Computed values

| Formula | System | Theory | Remark | Stable charge state at the VBM of amorphous Al2O3 [e] | Stable charge state at the CBM of amorphous Al2O3 [e] |
|---|---|---|---|---|---|
| V_O + Cl near the interface of a-Al2O3 on a-SiO2 | within non-crystalline Al2O3, 0.6 Å from interface no. 1 | TASK | one site in one model; shallow levels aren't counted; includes a wider rearrangement of the stack; its depth differs with its charge | 1 | -1 |